Calculated properties

3C-silicon carbide, Fe_Si, zero net charge; r²SCAN; off-centre shift of iron relative to the lattice site 0.00 angstrom
indium gallium zinc oxide (ZnInGaO4) [R3m, no. 160], Fe_Ga, ordered structure, neutral charge state, 5 unpaired electrons; r²SCAN; off-centre shift of iron relative to the lattice site 0.00 angstrom
alpha-Al2O3 [R-3c], Fe on Al's site, charge +2, 3 unpaired electrons; r²SCAN; off-centre shift of iron relative to the lattice site 0.07 angstrom
C [Fd-3m], Fe on C's site, neutral; r²SCAN; off-centre shift of iron relative to the lattice site 0.00 angstrom
zincite (zinc(II) oxide), Fe_Zn, charge state +1, 5 unpaired electrons; r²SCAN; off-centre shift of iron relative to the lattice site 0.00 angstrom